Compound & Case & Functional & Remark & XPS chemical shift of Ru 3d5/2 from the substrate component [eV] \\
\hline
bare RuAl(110) surface & surface Ru atom (bonded to 6 Al and 4 Ru, and to Cl and Mo of the adsorbate; 0.2 Å above the adsorbate-free surface's top heavy atom) beside reacted MoOCl4 (split into Cl3MoO (on Al and Ru) and Cl (on Al and Ru)), adsorbed at a surface density of 1.00 × 10¹⁴ per cm² & RPBE ΔSCF on r2SCAN+rVV10 geometries & its lab check passed, but had no case like this; other products may be lower & 0.22 \\